First-principles data

lithium niobium oxide LiNb2O5 in Cmcm
functional: constrained RPA (on r²SCAN's bands without spin)
intra-atomic exchange parameter J_cRPA for the frontier d states: 0.30 eV
U/W (cRPA, frontier d bands): 1.25
cRPA Hubbard U for the frontier d bands: 3.6 eV